| Compound | System | Functional | Remark | ε(+6/+5) above the valence band of orthorhombic-phase Hf0.5Zr0.5O2 [eV] |
|---|---|---|---|---|
| an O vacancy with added NH near the interface of orthorhombic Hf0.5Zr0.5O2(100) on amorphous SiO2 | 0.3 Å into the orthorhombic Hf0.5Zr0.5O2 from interface 1 | r2SCAN | one site in one model; one charge is only metastable; the passivant doesn't stay bonded at the defect; includes a wider rearrangement of the stack; its depth differs with its charge; the same calculation in HSE06 missed its lab check | -0.14 |